DFT results

* bare GaAs(001)-β2(2×4), reaction In(CH3)3(g) → In(CH3)2* + CH3* (dissociative adsorption) at the two atoms of one dimer (bare As and bare As), at a top dimer, A$_{cell}$ = 2.55 nm²: transition-state theory on HSE06-D3(BJ)//r²SCAN+rVV10 (remark: r2SCAN+rVV10 missed its lab check on barriers) lg(r/s⁻¹) per free surface site, gas → TS, 1 Torr, 400 °C -2.9, lg(r/s⁻¹) per free surface site, gas → TS, 1 Torr, 550 °C -2.2, lg(r/s⁻¹) per free surface site, gas → TS, 1 Torr, 700 °C -1.6, log10 of the rate coefficient in s⁻¹ for crossing the barrier out of the adsorbed state at 400 °C 3.4, log10 of the rate coefficient in s⁻¹ for crossing the barrier out of the adsorbed state at 550 °C 5.1, log10 of the rate coefficient in s⁻¹ for crossing the barrier out of the adsorbed state at 700 °C 6.3
* MoFCl⁺ formation from gas-phase MoF$_2$Cl (e⁻ + MoF$_2$Cl → MoFCl⁺ + F + 2e⁻): PBE0-D3(BJ)//ωB97X-D3(BJ) (remark: not checked against measurements) thermochemical onset at 0 K 13.97 eV
* pristine rhodium (111) substrate, Si atom (in ClSi; bonded to Cl, and to 3 Rh of the surface) of reacted SiCl2 (split into ClSi (on Rh) and Cl (on Rh)), areal coverage of 1.01 per square nanometer: RPBE ΔSCF on r²SCAN+rVV10 geometries (remark: its lab check passed, but had no case like this; other products may be lower) Si 2p3/2 BE (vs. E$_F$, one-point calibration to experiment) 99.63 eV
* uncovered (110) surface of TiO$_2$ in the rutile structure, reaction Ti* + 4 Hhfac(g) → Ti vacancy holding 4 H + Ti(hfac)4(g) at a top Ti atom (originally bonded to 5 O), 1.15 nm² supercell: rev-vdW-DF2//r²SCAN+rVV10 (remark: r2SCAN+rVV10 missed its lab check on which materials etch; sensitive to the slab's thickness) overall reaction energy per atom removed -1.43 eV
* Si-N bond breaking by HF + H$_3$O⁺ (aqueous, SiO_xN_y cluster model Si(OSiH$_3$)$_2$(NH$_2$)-NHSiH$_3$), 3 more waters included explicitly, 1 mol dm⁻³ etchant with its components already associated, proceeds associatively: ωB97M-V/SMD//B3LYP-D4 (remark: this method missed its lab check; the change with temperature is unreliable; probably overstates the barrier, as another protonated group would leave first; another path, with a much lower barrier, may be taken instead; ωB97M-V's Si-N barriers are far below those from measured etch rates) activation free energy at 80 °C (largest rise from the reactants or any earlier minimum) 30.7 kJ/mol, log10 of the Eyring rate constant per bond (s⁻¹) at 80 °C and 1 M preassociated etchant 8.3
* the gas-phase reaction AsMe2(NEtMe) → AsMe2 + NEtMe: PBE0-D3(BJ) (remark: not checked against measurements) BDE_298 224.8 kJ/mol, molar reaction entropy Δ_rS_m at 298 K and 1 bar 195 J/(mol K)
* non-crystalline In$_2$O$_3$, In atom (bonded to 6 O; to 5 O without the defect; 3.65 Å from the defect) at an O vacancy holding one H (charge -1; as H on metal; the missing O was bonded to 3 In; nearest metals In at 1.8 Å, In at 1.9 Å, In at 2.2 Å, In at 3.5 Å and In at 3.5 Å): DFT-r2SCAN (remark: such values missed their lab check, which had only other elements; a learned potential made the glass; it may ionize in a larger cell; metals trap two of the electrons, and in HSE06 such forms are almost never as stable as charge +1) C_Q (e²qQ/h) of ¹¹⁵In -158 MHz, electric field gradient asymmetry parameter 0.70
* a-Ta$_2$O$_5$ with a surface OH coverage of 4.7 per nm², reaction O-H* + Ru(tmm)(CO)3 → O-Ru(CO)3(tmm·H)* (Ru(tmm)(CO)3 = tricarbonyl(trimethylenemethane)ruthenium) at a full inhibitor layer of aniline (bound by aniline + OH* → C6H6N* + H2O; 3.9 per nm²), less one molecule per cell,, 10 Pa gas pressure, 1.27 nm² cell: transition-state theory on HSE06-D3(BJ)//r²SCAN+rVV10 (remark: not checked against measurements; one patch of a glass that a learned potential made; the product can fall back, so it assumes a further step that takes 1 s; the slab has a lower form; with estimated vibrations) log10(r$_{net}$ / s⁻¹) per site at 150 °C, competing reactions neglected -9.0, log10(r$_{net}$ / s⁻¹) per site at 250 °C, competing reactions neglected -9.7, log10(r$_{net}$ / s⁻¹) per site at 350 °C, competing reactions neglected -10.4
* the gas-phase dissociative electron attachment e⁻ + TaMe4 → TaMe3 + CH3⁻: B2GP-PLYP-D3(BJ)//ωB97X-D3(BJ) (remark: not checked against measurements; a structure keeps a stray imaginary mode; a ground state's spin is unsure) thermochemical onset at 0 K 3.09 eV
* α-cristobalite SiO$_2$(101) hydroxylated with 4.9 single silanols per nm², with Cl in place of 4.9 OH per nm², 1.63 nm² supercell: r²SCAN+rVV10 mean QTAIM (Bader) atomic charge of added Cl bonded to 1 Si -0.78 e, average Cl–Si distance for added Cl with 1 bonded Si neighbours 2.018 Å
* RhCl(ads) → Rh(ads) + Cl(ads) on mixed Al/Rh-terminated RhAl(110): rev-vdW-DF2 (remark: this method missed its lab check) activation barrier relative to the adsorbed reactant 0.11 eV
* β-Si$_3$N$_4$(0001) surface terminated with 6.0 NH$_2$ and 6.0 NH per nm², band of the rock of NH2 bonded to Si (one mode per cell) at the reacting site after the step N-H* + SiMe2(NMe2)2 → N-SiMe2(NMe2)* + HNMe2, 1.5 nm² surface cell: rev-vdW-DF2 (remark: such values missed their lab check in r2SCAN+rVV10; the product may have lower forms) harm. freq. 887 1/cm
* wet-chemical scission of the aluminum silicate model compound Si(OH)$_3$–OAl(OH)$_2$(H$_2$O) at its Si–O linkage by F⁻ in aqueous medium, 3 additional explicit water molecules, 1 M etchant, associative pathway, not the lowest path found: ωB97M-V/SMD//B3LYP-D4 (remark: this method missed its lab check; the metal has fewer neighbors than in many solids, so may react far more easily than its film; the metal may hold too few waters; forms with a further bridge, which can be much lower, were left out) activation free energy at 25 °C (largest rise from the reactants or any earlier minimum) 70.5 kJ/mol
* gas-phase dissociative electron attachment e⁻ + HfMeF3 → HfMeF2⁻ + F: PBE0-D3(BJ)//ωB97X-D3(BJ) (remark: not checked against measurements) thermochemical onset at 0 K 6.14 eV
* polar orthorhombic (Pca21) HfO$_2$ with Lu on 6.25% of the cation sites and Ta on 6.25% of the cation sites, σ = 0, Hf$_{28}$Lu$_2$Ta$_2$O$_{64}$ SQS (one configuration), monodomain, direction 1 = longest axis, direction 3 = +P defined from the fluorite structure: DFT-PBEsol (remark: not checked against measurements) stiffness matrix element C11 383 GPa, stiffness matrix element C22 393 GPa, stiffness matrix element C33 382 GPa, stiffness matrix element C23 130 GPa, stiffness matrix element C13 117 GPa, stiffness matrix element C12 150 GPa
* O on N's site in a stack of amorphous HfO2 between TaN(001) electrodes, in the electrode's outer plane at interface 1, at a site bonded to 1 Hf + 5 Ta, 8.0×10¹³ per cm²: DFT-PBEsol (remark: one site in one model; only its sign was checked against measurements) change in electron barrier height, ΔΦ$_B$,n (positive = higher EWF) -0.06 eV